First-principles data

Substitutional Mn on the Cd site (MnCd) in Cd2HgO3 (R-3m, No. 166) was studied in r²SCAN with HSE06 band edges (remark: further charges may be stable), where its number of unpaired spins in charge state +2 equals 3.